Calculated properties

| formula | system | method | pre-reaction highest occupied energy level of the slab with respect to vacuum [eV] | vacuum-referenced lowest unoccupied eigenvalue of the slab prior to the step [eV] | dipole change Δμ per cell along the outward surface normal (TS minus starting surface) [e Å] |
|---|---|---|---|---|---|
| α-cristobalite SiO2(101) surface with 4.9 single silanols/nm² | etch step (*O)3SiCl + HCl(g) → (*O)2SiCl2 + *OH (HCl breaking the Si-O back bond), 1.63 nm² cell | r²SCAN+rVV10 | -8.23 | -1.58 | -0.11 |